| formula | space group | system | method | remark | electron affinity [eV] |
|---|---|---|---|---|---|
| CdZn2O3 | I4/mmm | (110) surface, 6.7 Å film | DFT-PBEsol | - | 4.66 |
| Cd4S3Se | Pmn21 | (110) surface, 10.9 Å film | HISS | - | 3.99 |
| double perovskite Sc2MnNiO6 | - | (010) slab, 5.3 Å thick | PBEsol+U | not the ground state | 4.56 |
| SrCaMgP2 | Cmc21 | (110) surface, 8.2 Å film | r2SCAN+D3(BJ) | - | 1.89 |
| Ni2Ge3O8 | C2/m | (100) surface, 4.7 Å film | DFT (LDA) | - | 5.31 |
| CuSbSe | Pmn21 | (100) surface, 3.8 Å film | hybrid DFT (HSE06) | doubtful: this k-mesh is coarse for a metal | 4.25 |
| GeSc2Te4 | I-4m2, No. 119 | (100) slab, 8.7 Å thick | DFT-PBEsol | - | 4.21 |
| RbAuC2 | P4/mmm, No. 123 | (110) slab, 9.5 Å thick | DFT (LDA) | - | 2.62 |
| AlSnO3 | P-31m | (10-11) surface, 10.8 Å film | mBEEF | - | 5.44 |
| ZrHgS2 | R-3m, No. 166 | (11-20) slab, 3.6 Å thick | hybrid DFT (HSE06) | - | 4.36 |
| Cs2OsO2F4 | C2/m | (010) surface, 9.5 Å film | DFT (r2SCAN) | - | 4.18 |
| KNbO3 | R-3, No. 148 | (11-20) slab, 10.9 Å thick | DFT-PBEsol | - | 2.57 |